First-principles data

| formula | symmetry | case | theory | computed largest spacing between adjacent energy levels near the Fermi level [eV] | computed E_LUMO − E_HOMO [eV] | expt. |
|---|---|---|---|---|---|---|
| cuprite red copper oxide | - | neutral copper vacancy, 24-site supercell | revPBE+D3(BJ) | 0.622 | 0.000 | undoped Cu2O (cuprite, Pn-3m): band gap = 2.1 eV |
| CdHgS3Zn | P3m1 | neutral cadmium antisite on the mercury site, 24-site supercell | HSE06@PBE | 1.561 | 1.561 | - |
| Zn3SeTe2 | P3m1 | - | HSE06@PBE | 1.427 | 1.427 | - |
| Zn2SnSiO6 | R3 | neutral Si interstitial, 40-atom cell | PBE+D3(BJ) | 1.174 | 0.764 | - |